formula & functional & remark & log10 of the rate constant of the forward reaction in s⁻¹ at 200 °C & log10 of the rate constant of the forward reaction in s⁻¹ at 300 °C & log10 of the rate constant of the forward reaction in s⁻¹ at 400 °C & log10 of the backward rate constant in site⁻¹ s⁻¹ at 300 °C and unit coverages & log10 of the reactive uptake coefficient per gas-surface collision at T = 300 °C \\
\hline
SiH₂Cl₂* → SiHCl₂* + H* on Mo(111) & harmonic transition-state theory on r2SCAN+rVV10//rev-vdW-DF2 & the same calculation in rev-vdW-DF2 missed its lab check on barriers; it probably has a faster way to split & 12.5 & 12.7 & 12.7 & 3.9 & 0.0 \\